formula & symmetry & case & theory & theoretical surface bandgap E_g [eV] \\
\hline
Sr5As3H & P63/mcm & (0001) surface, ending in half a plane of Sr2H over Sr3As3 & r²SCAN+rVV10 & 1.03 \\
Ba2SnTe2Se2(10-1) slab & P21/m, monoclinic & Ba-terminated, with Te beneath & r²SCAN+rVV10 & 1.03 \\
sodium metaaluminate(010) slab & Pna21, orthorhombic & O-terminated, with NaAl beneath & r2SCAN meta-GGA & 3.71 \\
InSeF(100) slab & C2/m, monoclinic & Se-terminated, with F beneath & r²SCAN+rVV10 & 1.36 \\
RhSbS(210) slab & P213, cubic & terminated by 2 Sb, with 2 Rh beneath & r2SCAN meta-GGA & 0.00 \\
CaMg2N2 & P-3m1 & (0001) surface, ending in Mg over N & r2SCAN meta-GGA & 1.51 \\
Mg(OH)F & Pnma & (100) surface, ending in O over H & r2SCAN meta-GGA & 5.36 \\
potassium hydroxide(001) slab & P21/c, monoclinic & H-terminated, with O beneath & r2SCAN meta-GGA & 3.75 \\